formula; space group; case; functional; remark; principal value of A(⁶⁹Ga) closest to zero [MHz]; middle principal value of A(⁶⁹Ga) by magnitude [MHz]; largest-magnitude principal value of the ⁶⁹Ga hyperfine tensor [MHz]
InGaZnO4; P2/m; Al on Zn's site next to Li on Zn's site, Ga and Zn ordered in rows, charge +1, spin 1/2, about C1 symmetry, nucleus: Ga with 4 O at 1.84 to 1.89 Å, 2.63 Å from the atom with the most spin; HSE; the isotropic part lacks core polarization; -40.9; -41.8; -43.3
monoclinic gallium oxide; -; substitutional niobium on the gallium site, charge +1, spin 1/2, on the Ga site with 6 O at a mean 2.00 Å, about Cs symmetry, nucleus: Ga with 4 O at 1.82 to 1.90 Å, 3.38 Å from the atom with the most spin; HSE; the isotropic part lacks core polarization; 5.22; 5.33; 6.85
gallium nitride; -; complex of substitutional scandium on the gallium site and a vacancy on the gallium sublattice, charge -1, spin 1, about Cs symmetry, nucleus: Ga with 4 N at 1.92 to 1.94 Å, 1.93 Å from the atom with the most spin, mean of 2 alike; HSE; the isotropic part lacks core polarization; -45.0; -49.4; -50.9
zinc-blende GaAs; F-43m; Ga on As's site next to a vacancy of As, charge +2, spin 1/2, about Cs symmetry, nucleus: Ga with 4 Ga at 2.35 to 2.46 Å, part of the defect and with the most spin; HSE; "probably depends on the cell's size; the isotropic part lacks core polarization"; 56.2; -178; -183